DFT results

When Ga3AlP2Sb2(11-20) surface (space group R3m) (film thickness 6.1 Å) is calculated with DFT-r2SCAN, the E_vac − E_VBM is 5.21 eV.

When NaLiO2(11-20) surface (space group P6_3/mmc) (film thickness 6.6 Å) is calculated with DFT-PBEsol, the E_surf is 0.74 J/m^2.

When potassium trichloride(001) surface (space group P-1) (film thickness 15.2 Å) is calculated with HSEsol, the E_vac − E_VBM is 7.86 eV.

We ran DFT-HSE06 on a Hf dopant on a Ti site in TiIrCo2 (space group P4/mmm) (1 in every 8 substituted) and found that its substitutional energy is 0.20 eV.